DFT results

formula	system	theory	remark	result
non-crystalline InGaZnO4 formed by cooling at 3 kelvin per picosecond	Ga atom (bonded to 4 O; 2.61 Å from the defect) at an O vacancy (charge 0; the missing O was bonded to 2 Ga and 1 Zn; nearest metals Zn at 1.4 Å, Ga at 1.6 Å, Ga at 2.6 Å, Ga at 3.2 Å and Zn at 3.5 Å)	LAK on r²SCAN geometries	such values missed their lab check; a learned potential made the glass	C_Q(⁷¹Ga) 25.0 MHz
a-Ga2O3	Ga atom (bonded to 4 O; 2.46 Å from the defect) at an O vacancy (charge 0; the missing O was bonded to 3 Ga; nearest metals Ga at 1.2 Å, Ga at 1.9 Å, Ga at 2.5 Å, Ga at 3.3 Å and Ga at 3.4 Å)	r2SCAN meta-GGA	such values missed their lab check; a learned potential made the glass; includes a lasting rearrangement of the glass	C_Q(⁷¹Ga) -15.6 MHz; quadrupolar asymmetry 0.51
amorphous In-Ga-Zn oxide (In:Ga:Zn = 1:3:2)	Ga atom (neighbours O at 1.80, 1.81 and 1.81 Å; H at 1.72 Å; nearest metal Zn at 2.97 Å; 1.72 Å from the defect) at an O vacancy holding one H (charge -1; as H on metal; the missing O was bonded to 2 In, 1 Ga and 1 Zn; nearest metals Ga at 1.8 Å, In at 1.9 Å, Zn at 2.6 Å, In at 3.0 Å and Ga at 3.6 Å)	r2SCAN meta-GGA	such values missed their lab check; a learned potential made the glass; it may ionize in a larger cell; metals trap two of the electrons, and in HSE06 such forms are almost never as stable as charge +1	C_Q(⁷¹Ga) 26.1 MHz; quadrupolar asymmetry 0.34